Simulation summary

compound & symmetry & system & method & μ$_e$ in the photodiode [cm²/(V s)] & mobility μ$_p$ of holes in the photodiode material [cm²/(V s)] \\
\hline
Ge3O3N2 & Pbam & wavelength: 248, thickness: 2000, diameter: 50, bias: 3, gap: HSE06, bands: semilocal & AMSET (on r²SCAN's bands) & 86.7 & 5.1 \\
Y$_3$ONS$_2$ & C2/m, No. 12 & - & AMSET (on r²SCAN's bands) & 15.6 & 16.9 \\
SrGe$_2$O$_5$ & Pbam, No. 55 & wavelength: 266, thickness: 1000, diameter: 30, bias: 2, gap: HSE06, bands: semilocal & AMSET (on r²SCAN's bands) & 213.6 & 6.9 \\
In$_2$Si$_2$O$_7$ & P4$_1$2$_1$2, No. 92 & wavelength: 248, thickness: 2000, diameter: 80, bias: 5, gap: HSE06, bands: semilocal & AMSET (on r²SCAN's bands) & 73.6 & 3.8 \\